the gas-phase protolysis IrCl(CO)3 + HCOOH → Ir(HCOO)(CO)3 + HCl | collision-limit rate theory on ωB97M-V//ωB97X-D3(BJ) (remark: this method missed its lab check on rates; no saddle was found, and the real rate may be far lower; a second search found a slower path, over a saddle) | log10 rate constant (upper bound, cm3 molecule-1 s-1, 100 °C, high-P limit): -16.7 | log10 rate constant (upper bound, cm3 molecule-1 s-1, 200 °C, high-P limit): -15.4 | log10 rate constant (upper bound, cm3 molecule-1 s-1, 300 °C, high-P limit): -14.5 | log10 rate constant (upper bound, cm3 molecule-1 s-1, 400 °C, high-P limit): -13.9
gas-phase protolysis ZnCl2 + HN(CH3)2 → Zn(N(CH3)2)Cl + HCl | collision-limit rate theory on PBE0-D3(BJ)//ωB97X-D3(BJ) (remark: the same calculation in ωB97M-V missed its lab check on rates; no saddle was found, and the real rate may be far lower) | log10 rate constant (upper bound, cm3 molecule-1 s-1, 100 °C, high-P limit): -25.5 | log10 rate constant (upper bound, cm3 molecule-1 s-1, 200 °C, high-P limit): -22.1 | log10 rate constant (upper bound, cm3 molecule-1 s-1, 300 °C, high-P limit): -19.9 | log10 rate constant (upper bound, cm3 molecule-1 s-1, 400 °C, high-P limit): -18.3
the gas-phase abstraction Pt(CH3)2(cod) + Cl → Pt(CH2)(CH3)(cod) + HCl, cod: 1,5-cyclooctadiene | collision theory for hard spheres 5 Å across (remark: not checked against measurements; no saddle was found, and the real rate may be far lower) | log10 rate constant (upper bound, cm3 molecule-1 s-1, 100 °C, high-P limit): -9.4 | log10 rate constant (upper bound, cm3 molecule-1 s-1, 200 °C, high-P limit): -9.4 | log10 rate constant (upper bound, cm3 molecule-1 s-1, 300 °C, high-P limit): -9.3 | log10 rate constant (upper bound, cm3 molecule-1 s-1, 400 °C, high-P limit): -9.3
exchange reaction MoBr<sub>4</sub>(g) + BH<sub>3</sub>(g) → MoHBr<sub>3</sub>(g) + BH<sub>2</sub>Br(g) | collision-limit rate theory on PBE0-D3(BJ)//ωB97X-D3(BJ) (remark: not checked against measurements; no saddle was found, and the real rate may be far lower) | log10 rate constant (upper bound, cm3 molecule-1 s-1, 100 °C, high-P limit): -11.7 | log10 rate constant (upper bound, cm3 molecule-1 s-1, 200 °C, high-P limit): -10.8 | log10 rate constant (upper bound, cm3 molecule-1 s-1, 300 °C, high-P limit): -10.1 | log10 rate constant (upper bound, cm3 molecule-1 s-1, 400 °C, high-P limit): -9.7
gas-phase reaction Si(CH3)3(NHSi(CH3)3) + Si(O)(OSiH3)2 → Si(CH3)3(NHSi(OSiH3)2(OSi(CH3)3)), second reactant: a molecular model of a silanone, which is an Si=O; surface modeled: silica | collision theory for hard spheres 5 Å across (remark: not checked against measurements; no saddle was found, and the real rate may be far lower) | log10 rate constant (upper bound, cm3 molecule-1 s-1, 100 °C, high-P limit): -9.6 | log10 rate constant (upper bound, cm3 molecule-1 s-1, 200 °C, high-P limit): -9.5 | log10 rate constant (upper bound, cm3 molecule-1 s-1, 300 °C, high-P limit): -9.5 | log10 rate constant (upper bound, cm3 molecule-1 s-1, 400 °C, high-P limit): -9.5
gas-phase proton-transfer reaction CuCl + CH<sub>3</sub>OH → Cu(CH<sub>3</sub>O) + HCl | collision-limit rate theory on PBE0-D3(BJ)//ωB97X-D3(BJ) (remark: the same calculation in ωB97M-V missed its lab check on rates; no saddle was found, and the real rate may be far lower; the pair may be trapped as a complex) | log10 rate constant (upper bound, cm3 molecule-1 s-1, 100 °C, high-P limit): -27.8 | log10 rate constant (upper bound, cm3 molecule-1 s-1, 200 °C, high-P limit): -23.8 | log10 rate constant (upper bound, cm3 molecule-1 s-1, 300 °C, high-P limit): -21.3 | log10 rate constant (upper bound, cm3 molecule-1 s-1, 400 °C, high-P limit): -19.4
exchange reaction HfF<sub>4</sub>(g) + TiCl<sub>4</sub>(g) → HfClF<sub>3</sub>(g) + TiCl<sub>3</sub>F(g) | collision-limit rate theory on CCSD(T)//ωB97X-D3(BJ) (remark: not checked against measurements; no saddle was found, and the real rate may be far lower) | log10 rate constant (upper bound, cm3 molecule-1 s-1, 100 °C, high-P limit): -9.8 | log10 rate constant (upper bound, cm3 molecule-1 s-1, 200 °C, high-P limit): -9.7 | log10 rate constant (upper bound, cm3 molecule-1 s-1, 300 °C, high-P limit): -9.7 | log10 rate constant (upper bound, cm3 molecule-1 s-1, 400 °C, high-P limit): -9.6
protonolysis reaction AlCl3 + HN(CH3)2 → Al(N(CH3)2)Cl2 + HCl in the gas phase | collision-limit rate theory on PW6B95-D3(BJ)//ωB97X-D3(BJ) (remark: the same calculation in ωB97M-V missed its lab check on rates; no saddle was found, and the real rate may be far lower; the pair may be trapped as a complex) | log10 rate constant (upper bound, cm3 molecule-1 s-1, 100 °C, high-P limit): -17.7 | log10 rate constant (upper bound, cm3 molecule-1 s-1, 200 °C, high-P limit): -16.1 | log10 rate constant (upper bound, cm3 molecule-1 s-1, 300 °C, high-P limit): -15.0 | log10 rate constant (upper bound, cm3 molecule-1 s-1, 400 °C, high-P limit): -14.3
exchange reaction Nb(CH<sub>3</sub>O)<sub>5</sub>(g) + Al(CH<sub>3</sub>)<sub>3</sub>(g) → Nb(CH<sub>3</sub>O)<sub>4</sub>(CH<sub>3</sub>)(g) + Al(CH<sub>3</sub>O)(CH<sub>3</sub>)<sub>2</sub>(g) | collision-limit rate theory on r²SCAN-D4//ωB97X-D3(BJ) (remark: not checked against measurements; no saddle was found, and the real rate may be far lower; the pair may be trapped as a complex) | log10 rate constant (upper bound, cm3 molecule-1 s-1, 100 °C, high-P limit): -9.6 | log10 rate constant (upper bound, cm3 molecule-1 s-1, 200 °C, high-P limit): -9.5 | log10 rate constant (upper bound, cm3 molecule-1 s-1, 300 °C, high-P limit): -9.5 | log10 rate constant (upper bound, cm3 molecule-1 s-1, 400 °C, high-P limit): -9.4
oxidative addition Ni(CO)<sub>3</sub>(g) + SiH<sub>2</sub>Cl<sub>2</sub>(g) → NiH(SiHCl<sub>2</sub>)(CO)<sub>3</sub>(g) | collision-limit rate theory on PW6B95-D3(BJ)//ωB97X-D3(BJ) (remark: the same calculation in ωB97M-V missed its lab check on rates; no saddle was found, and the real rate may be far lower; may be far slower at low pressure; the bond is only partly broken in the product) | log10 rate constant (upper bound, cm3 molecule-1 s-1, 100 °C, high-P limit): -12.2 | log10 rate constant (upper bound, cm3 molecule-1 s-1, 200 °C, high-P limit): -12.6 | log10 rate constant (upper bound, cm3 molecule-1 s-1, 300 °C, high-P limit): -12.8 | log10 rate constant (upper bound, cm3 molecule-1 s-1, 400 °C, high-P limit): -13.0
insertion TaCl<sub>5</sub>(g) + SiH<sub>2</sub>(g) → Ta(SiH<sub>2</sub>Cl)Cl<sub>4</sub>(g) | collision theory for hard spheres 5 Å across (remark: not checked against measurements; no saddle was found, and the real rate may be far lower; may be far slower at low pressure) | log10 rate constant (upper bound, cm3 molecule-1 s-1, 100 °C, high-P limit): -9.4 | log10 rate constant (upper bound, cm3 molecule-1 s-1, 200 °C, high-P limit): -9.3 | log10 rate constant (upper bound, cm3 molecule-1 s-1, 300 °C, high-P limit): -9.3 | log10 rate constant (upper bound, cm3 molecule-1 s-1, 400 °C, high-P limit): -9.2
homogeneous gas-phase ligand metathesis Al(CH<sub>3</sub>)<sub>2</sub>Cl + SiH<sub>3</sub>N(CH<sub>3</sub>)<sub>2</sub> → Al(N(CH<sub>3</sub>)<sub>2</sub>)(CH<sub>3</sub>)<sub>2</sub> + SiH<sub>3</sub>Cl | collision-limit rate theory on ωB97M-V//ωB97X-D3(BJ) (remark: not checked against measurements; no saddle was found, and the real rate may be far lower) | log10 rate constant (upper bound, cm3 molecule-1 s-1, 100 °C, high-P limit): -15.6 | log10 rate constant (upper bound, cm3 molecule-1 s-1, 200 °C, high-P limit): -14.5 | log10 rate constant (upper bound, cm3 molecule-1 s-1, 300 °C, high-P limit): -13.8 | log10 rate constant (upper bound, cm3 molecule-1 s-1, 400 °C, high-P limit): -13.3
gas-phase ligand exchange Ni(CH2CHCH2)Cp + AlCl3 → NiCpCl + Al(CH2CHCH2)Cl2 | collision-limit rate theory on PW6B95-D3(BJ)//ωB97X-D3(BJ) (remark: not checked against measurements; no saddle was found, and the real rate may be far lower; needs a change of spin, so may be far slower) | log10 of the upper-bound rate coefficient in cm³/(molecule·s) at the high-pressure limit (HPL) for the triplet route at 100 °C: -15.6 | log10 of the upper-bound rate coefficient in cm³/(molecule·s) at the high-pressure limit (HPL) for the triplet route at 200 °C: -14.0 | log10 of the upper-bound rate coefficient in cm³/(molecule·s) at the high-pressure limit (HPL) for the triplet route at 300 °C: -12.9 | log10 of the upper-bound rate coefficient in cm³/(molecule·s) at the high-pressure limit (HPL) for the triplet route at 400 °C: -12.2
exchange reaction SnCl<sub>2</sub>(g) + BH<sub>3</sub>(g) → SnHCl(g) + BH<sub>2</sub>Cl(g) | collision-limit rate theory on PW6B95-D3(BJ)//ωB97X-D3(BJ) (remark: not checked against measurements; no saddle was found, and the real rate may be far lower) | log10 rate constant (upper bound, cm3 molecule-1 s-1, 100 °C, high-P limit): -15.7 | log10 rate constant (upper bound, cm3 molecule-1 s-1, 200 °C, high-P limit): -14.2 | log10 rate constant (upper bound, cm3 molecule-1 s-1, 300 °C, high-P limit): -13.2 | log10 rate constant (upper bound, cm3 molecule-1 s-1, 400 °C, high-P limit): -12.5
the gas-phase ligand exchange ScCl3 + Al(N(CH3)2)3 → Sc(N(CH3)2)Cl2 + Al(N(CH3)2)2Cl | collision theory for hard spheres 5 Å across (remark: not checked against measurements; no saddle was found, and the real rate may be far lower; the pair may be trapped as a complex) | log10 rate constant (upper bound, cm3 molecule-1 s-1, 100 °C, high-P limit): -9.6 | log10 rate constant (upper bound, cm3 molecule-1 s-1, 200 °C, high-P limit): -9.6 | log10 rate constant (upper bound, cm3 molecule-1 s-1, 300 °C, high-P limit): -9.5 | log10 rate constant (upper bound, cm3 molecule-1 s-1, 400 °C, high-P limit): -9.5
gas-phase proton-transfer reaction IrCl(CO)<sub>3</sub> + CH<sub>3</sub>OH → Ir(CH<sub>3</sub>O)(CO)<sub>3</sub> + HCl | collision-limit rate theory on ωB97M-V//ωB97X-D3(BJ) (remark: this method missed its lab check on rates; no saddle was found, and the real rate may be far lower) | log10 rate constant (upper bound, cm3 molecule-1 s-1, 100 °C, high-P limit): -23.1 | log10 rate constant (upper bound, cm3 molecule-1 s-1, 200 °C, high-P limit): -20.3 | log10 rate constant (upper bound, cm3 molecule-1 s-1, 300 °C, high-P limit): -18.5 | log10 rate constant (upper bound, cm3 molecule-1 s-1, 400 °C, high-P limit): -17.2
exchange reaction ScCl<sub>3</sub>(g) + AlH(CH<sub>3</sub>)<sub>2</sub>(g) → ScHCl<sub>2</sub>(g) + Al(CH<sub>3</sub>)<sub>2</sub>Cl(g) | collision-limit rate theory on PW6B95-D3(BJ)//ωB97X-D3(BJ) (remark: not checked against measurements; no saddle was found, and the real rate may be far lower; the pair may be trapped as a complex) | log10 rate constant (upper bound, cm3 molecule-1 s-1, 100 °C, high-P limit): -15.8 | log10 rate constant (upper bound, cm3 molecule-1 s-1, 200 °C, high-P limit): -14.2 | log10 rate constant (upper bound, cm3 molecule-1 s-1, 300 °C, high-P limit): -13.2 | log10 rate constant (upper bound, cm3 molecule-1 s-1, 400 °C, high-P limit): -12.5
exchange reaction Al(CH<sub>3</sub>)<sub>2</sub>Cl(g) + AlI<sub>3</sub>(g) → Al(CH<sub>3</sub>)<sub>2</sub>I(g) + AlClI<sub>2</sub>(g) | collision-limit rate theory on r²SCAN-D4//ωB97X-D3(BJ) (remark: not checked against measurements; no saddle was found, and the real rate may be far lower) | log10 rate constant (upper bound, cm3 molecule-1 s-1, 100 °C, high-P limit): -9.8 | log10 rate constant (upper bound, cm3 molecule-1 s-1, 200 °C, high-P limit): -9.7 | log10 rate constant (upper bound, cm3 molecule-1 s-1, 300 °C, high-P limit): -9.7 | log10 rate constant (upper bound, cm3 molecule-1 s-1, 400 °C, high-P limit): -9.6
exchange reaction NbF<sub>5</sub>(g) + TiCl<sub>4</sub>(g) → NbClF<sub>4</sub>(g) + TiCl<sub>3</sub>F(g) | collision-limit rate theory on PBE0-D3(BJ)//ωB97X-D3(BJ) (remark: not checked against measurements; no saddle was found, and the real rate may be far lower; one step's saddle wasn't found in DFT) | log10 rate constant (upper bound, cm3 molecule-1 s-1, 100 °C, high-P limit): -9.8 | log10 rate constant (upper bound, cm3 molecule-1 s-1, 200 °C, high-P limit): -9.7 | log10 rate constant (upper bound, cm3 molecule-1 s-1, 300 °C, high-P limit): -9.6 | log10 rate constant (upper bound, cm3 molecule-1 s-1, 400 °C, high-P limit): -9.6
gas-phase protolysis Rh(Me-amd)(CO)2 + HI → RhI(CO)2 + HMe-amd, HMe-amd: N,N'-dimethylacetamidine, Me-amd: N,N'-dimethylacetamidinate | collision-limit rate theory on r²SCAN-D4//ωB97X-D3(BJ) (remark: the same calculation in ωB97M-V missed its lab check on rates; no saddle was found, and the real rate may be far lower; the pair may be trapped as a complex) | log10 rate constant (upper bound, cm3 molecule-1 s-1, 100 °C, high-P limit): -10.7 | log10 rate constant (upper bound, cm3 molecule-1 s-1, 200 °C, high-P limit): -10.0 | log10 rate constant (upper bound, cm3 molecule-1 s-1, 300 °C, high-P limit): -9.7 | log10 rate constant (upper bound, cm3 molecule-1 s-1, 400 °C, high-P limit): -9.6
exchange reaction TiBr<sub>4</sub>(g) + AlH(CH<sub>3</sub>)<sub>2</sub>(g) → TiHBr<sub>3</sub>(g) + Al(CH<sub>3</sub>)<sub>2</sub>Br(g) | collision-limit rate theory on CCSD(T)//ωB97X-D3(BJ) (remark: not checked against measurements; no saddle was found, and the real rate may be far lower) | log10 rate constant (upper bound, cm3 molecule-1 s-1, 100 °C, high-P limit): -9.8 | log10 rate constant (upper bound, cm3 molecule-1 s-1, 200 °C, high-P limit): -9.7 | log10 rate constant (upper bound, cm3 molecule-1 s-1, 300 °C, high-P limit): -9.6 | log10 rate constant (upper bound, cm3 molecule-1 s-1, 400 °C, high-P limit): -9.5
gas-phase reaction RhCl(PF3)2 + CH3OH → Rh(CH3O)(PF3)2 + HCl | collision-limit rate theory on PW6B95-D3(BJ)//ωB97X-D3(BJ) (remark: the same calculation in ωB97M-V missed its lab check on rates; no saddle was found, and the real rate may be far lower) | log10 rate constant (upper bound, cm3 molecule-1 s-1, 100 °C, high-P limit): -19.9 | log10 rate constant (upper bound, cm3 molecule-1 s-1, 200 °C, high-P limit): -17.9 | log10 rate constant (upper bound, cm3 molecule-1 s-1, 300 °C, high-P limit): -16.7 | log10 rate constant (upper bound, cm3 molecule-1 s-1, 400 °C, high-P limit): -15.7
exchange reaction ZrF<sub>4</sub>(g) + Zn(C<sub>2</sub>H<sub>5</sub>)<sub>2</sub>(g) → Zr(C<sub>2</sub>H<sub>5</sub>)F<sub>3</sub>(g) + Zn(C<sub>2</sub>H<sub>5</sub>)F(g) | collision-limit rate theory on ωB97M-V//ωB97X-D3(BJ) (remark: not checked against measurements; no saddle was found, and the real rate may be far lower) | log10 rate constant (upper bound, cm3 molecule-1 s-1, 100 °C, high-P limit): -22.8 | log10 rate constant (upper bound, cm3 molecule-1 s-1, 200 °C, high-P limit): -19.8 | log10 rate constant (upper bound, cm3 molecule-1 s-1, 300 °C, high-P limit): -17.7 | log10 rate constant (upper bound, cm3 molecule-1 s-1, 400 °C, high-P limit): -16.3
oxidative addition Ru(C<sub>6</sub>H<sub>6</sub>)(g) + SiH<sub>2</sub>Cl<sub>2</sub>(g) → RuH(SiHCl<sub>2</sub>)(C<sub>6</sub>H<sub>6</sub>)(g) | collision theory for hard spheres 5 Å across (remark: not checked against measurements; no saddle was found, and the real rate may be far lower; needs a change of spin, so may be far slower; may be far slower at low pressure) | upper bound on log10(k<sub>∞</sub>/cm³ molecule⁻¹ s⁻¹) on the singlet surface at 100 °C: -9.6 | upper bound on log10(k<sub>∞</sub>/cm³ molecule⁻¹ s⁻¹) on the singlet surface at 200 °C: -9.5 | upper bound on log10(k<sub>∞</sub>/cm³ molecule⁻¹ s⁻¹) on the singlet surface at 300 °C: -9.5 | upper bound on log10(k<sub>∞</sub>/cm³ molecule⁻¹ s⁻¹) on the singlet surface at 400 °C: -9.4